Crystal; Symmetry; System; Method; Remark; Heat of solution without zero-point correction [eV]; Dissolution energy with r2SCAN zero-point correction [eV]
CoSi; P213; C trapped at a vacancy of Si, C next to 7 Co, including the vacancy's formation, C taken from CH4 with release of H2, removed Si referred to the pure element; PBEsol on rescaled r²SCAN geometries; not checked against measurements; 5.38; 4.80